{"formula": "NASICON-type Hf2Na4Ge3O12", "xc": "r2SCAN", "vibrational free energy at 50 K [meV/atom]": 63, "vibrational free energy at 100 K [meV/atom]": 60, "vibrational free energy at 200 K [meV/atom]": 48, "vibrational free energy at 298 K [meV/atom]": 27, "vibrational free energy at 600 K [meV/atom]": -72, "vibrational free energy at 1000 K [meV/atom]": -260}
{"formula": "velikite (SnHgCu2S4)", "xc": "r2SCAN", "vibrational free energy at 50 K [meV/atom]": 32, "vibrational free energy at 100 K [meV/atom]": 27, "vibrational free energy at 200 K [meV/atom]": 5, "vibrational free energy at 298 K [meV/atom]": -27, "vibrational free energy at 600 K [meV/atom]": -167, "vibrational free energy at 1000 K [meV/atom]": -412}
{"formula": "MnCaOSe", "sg": "Cmc2_1, orthorhombic", "xc": "r2SCAN", "vibrational free energy at 50 K [meV/atom]": 41, "vibrational free energy at 100 K [meV/atom]": 38, "vibrational free energy at 200 K [meV/atom]": 21, "vibrational free energy at 298 K [meV/atom]": -4, "vibrational free energy at 600 K [meV/atom]": -125, "vibrational free energy at 1000 K [meV/atom]": -343}
{"formula": "YAsS4", "sg": "P-1, triclinic", "xc": "r2SCAN+rVV10", "vibrational free energy at 50 K [meV/atom]": 40, "vibrational free energy at 100 K [meV/atom]": 37, "vibrational free energy at 200 K [meV/atom]": 21, "vibrational free energy at 298 K [meV/atom]": -5, "vibrational free energy at 600 K [meV/atom]": -126, "vibrational free energy at 1000 K [meV/atom]": -345}
{"formula": "MgScO4B", "sg": "Pnma, orthorhombic", "xc": "r2SCAN", "vibrational free energy at 50 K [meV/atom]": 92, "vibrational free energy at 100 K [meV/atom]": 92, "vibrational free energy at 200 K [meV/atom]": 86, "vibrational free energy at 298 K [meV/atom]": 75, "vibrational free energy at 600 K [meV/atom]": 8, "vibrational free energy at 1000 K [meV/atom]": -132}
{"formula": "Cu2CaF9", "sg": "P321, trigonal", "xc": "r2SCAN", "vibrational free energy at 50 K [meV/atom]": 51, "vibrational free energy at 100 K [meV/atom]": 48, "vibrational free energy at 200 K [meV/atom]": 36, "vibrational free energy at 298 K [meV/atom]": 15, "vibrational free energy at 600 K [meV/atom]": -90, "vibrational free energy at 1000 K [meV/atom]": -286}
{"formula": "MgMnF6", "sg": "R-3", "xc": "r2SCAN+U", "vibrational free energy at 50 K [meV/atom]": 63, "vibrational free energy at 100 K [meV/atom]": 62, "vibrational free energy at 200 K [meV/atom]": 52, "vibrational free energy at 298 K [meV/atom]": 36, "vibrational free energy at 600 K [meV/atom]": -53, "vibrational free energy at 1000 K [meV/atom]": -225}
{"formula": "ZnBa2Si2S7", "sg": "C2/c, monoclinic", "xc": "r2SCAN+rVV10", "vibrational free energy at 50 K [meV/atom]": 43, "vibrational free energy at 100 K [meV/atom]": 39, "vibrational free energy at 200 K [meV/atom]": 22, "vibrational free energy at 298 K [meV/atom]": -4, "vibrational free energy at 600 K [meV/atom]": -126, "vibrational free energy at 1000 K [meV/atom]": -345}
{"formula": "GeAs4Se8", "sg": "F-43m, cubic", "xc": "r2SCAN+rVV10", "vibrational free energy at 50 K [meV/atom]": 24, "vibrational free energy at 100 K [meV/atom]": 18, "vibrational free energy at 200 K [meV/atom]": -8, "vibrational free energy at 298 K [meV/atom]": -44, "vibrational free energy at 600 K [meV/atom]": -200, "vibrational free energy at 1000 K [meV/atom]": -466}
{"formula": "Pd3La7", "sg": "P6_3mc, hexagonal", "xc": "r2SCAN", "vibrational free energy at 50 K [meV/atom]": 12, "vibrational free energy at 100 K [meV/atom]": 2, "vibrational free energy at 200 K [meV/atom]": -34, "vibrational free energy at 298 K [meV/atom]": -83, "vibrational free energy at 600 K [meV/atom]": -275, "vibrational free energy at 1000 K [meV/atom]": -591}
{"formula": "ScLaSb", "sg": "I4/mmm, tetragonal", "xc": "r2SCAN+rVV10", "vibrational free energy at 50 K [meV/atom]": 23, "vibrational free energy at 100 K [meV/atom]": 17, "vibrational free energy at 200 K [meV/atom]": -7, "vibrational free energy at 298 K [meV/atom]": -43, "vibrational free energy at 600 K [meV/atom]": -197, "vibrational free energy at 1000 K [meV/atom]": -462}
{"formula": "TiMg4N4", "sg": "P-1, triclinic", "xc": "r2SCAN", "vibrational free energy at 50 K [meV/atom]": 75, "vibrational free energy at 100 K [meV/atom]": 74, "vibrational free energy at 200 K [meV/atom]": 69, "vibrational free energy at 298 K [meV/atom]": 57, "vibrational free energy at 600 K [meV/atom]": -14, "vibrational free energy at 1000 K [meV/atom]": -163}